{"compound": "ZnO(0001) (wurtzite, hydroxylated, bridging OH 5.6/nm²)", "system": "band of the bend of OH bonded to three Zn (the higher in wavenumber of 2 such; 4 modes per cell) at the reacting site before the step O-H* + HfCl4 → O-HfCl3* + HCl, cell area 1.1 nm²", "method": "rev-vdW-DF2", "remark": "such values missed their lab check in r2SCAN+rVV10; the slab has an unscreened polarization field", "harmonic wavenumber (intensity-weighted mean) [cm-1]": 582}
{"compound": "orthorhombic hafnium(IV) oxide", "space_group": "No. 29", "system": "defect pair of Si substituting for Hf and a vacancy on the O sublattice, charge -1, spin 1/2, on the O site with 3 Hf at a mean 2.10 Å, about C1 symmetry, nucleus: O with 3 Hf at 2.08 to 2.12 Å, 2.73 Å from the atom with the most spin", "method": "r²SCAN on HSE06 geometries", "remark": "the electron may be partly the host's own", "quadrupole coupling eQVzz/h of ¹⁷O [MHz]": -1.46, "net spin on the atom (in its Voronoi cell) [electrons]": 0.035}
{"compound": "CH₂CHCH₂-precovered Ir(111) (3.1 CH₂CHCH₂ per nm²) with adsorbed Ir(CH₂CHCH₂)(CO)₃", "system": "surface cell area 1.61 nm²", "method": "rev-vdW-DF2", "remark": "this method missed its lab check on clean surfaces; a bond is so stretched that an adsorbate may be little more than its pieces; a ligand is bound by another atom than usual; an adsorbed state may be short-lived; it may split as it lands", "change in adsorption energy from the clean surface (positive if weaker) [eV]": 0.85}
{"compound": "amorphous ternary oxide containing gallium and zinc in a mole ratio of 1 to 5", "system": "O atom (bonded to 1 Ga and 3 Zn; to 1 Ga and 2 Zn without the defect; 3.00 Å from the defect) at an O vacancy holding two H (charge 0; as two H on metals; the missing O was bonded to 4 Zn; nearest metals Zn at 1.6 Å, Zn at 2.1 Å, Zn at 2.1 Å, Zn at 2.7 Å and Zn at 3.5 Å)", "method": "LAK on r²SCAN geometries", "remark": "such values missed their lab check; a learned potential made the glass; includes a lasting rearrangement of the glass; the sign means little, as η is near 1", "quadrupole coupling C_Q of ¹⁷O [MHz]": 2.54}